Simulation summary

cubic barium zirconate (Pm3̄m, cubic) by PBEsol+SOC → electron effective mass 0.50 electron masses
double perovskite AgRb₂SbCl₆, (111) plane strained biaxially by -2.4% by r2SCAN+D3(BJ) → electron effective mass 0.37 electron masses
2H-tungsten diselenide, (0001) biaxial strain, ε_∥ = -3%, ε_⊥ = 0 by rVV10 → electron effective mass 0.41 electron masses
SnCdGe₂O₇ (C2, monoclinic), (001) biaxial strain, ε_∥ = -2.4%, ε_⊥ = 0 by r2SCAN+rVV10 → electron effective mass 0.29 electron masses
W₄S₃Se₅ (P3m1, trigonal), +2.25% [0001] uniaxial strain by r2SCAN+D3(BJ) → electron effective mass 0.41 electron masses
germanium diselenide (P3₂21, trigonal) by LDA → electron effective mass 0.49 electron masses
MoWTe4 (P-6m2) by LDA → electron effective mass 0.41 electron masses
MgH₂TeO₅ (C2/c, monoclinic) by PW91 → electron effective mass 0.53 electron masses
TiZrHf₂O₈ (I4̄, tetragonal), (100) plane strained biaxially by +2.4% by GGA-PBE → electron effective mass 2.42 electron masses
matlockite-type BaFI, -1.5% [110] uniaxial strain by GGA-PBEsol (remark: doubtful: it relaxed to a cell whose proportions differ from the given one's by over 8%) → electron effective mass 0.46 electron masses
FeBi₂ScO₆ (R3, rhombohedral) by GGA-PBEsol (remark: doubtful) → electron effective mass 3.44 electron masses
Au2GeS3 (Cc) by r2SCAN+rVV10 → electron effective mass 0.14 electron masses
Si₂GeO₆ (C222, orthorhombic), -1% [100] uniaxial strain by PBEsol+D3 → electron effective mass 1.63 electron masses
AgCrO2 (P2/m) by GGA-PBEsol → electron effective mass 0.92 electron masses
SnGeO₄ (Cmmm, orthorhombic) by GGA-PBE → electron effective mass 0.17 electron masses
lithium magnesium borate (C2/c, monoclinic) by GGA-PBEsol → electron effective mass 0.53 electron masses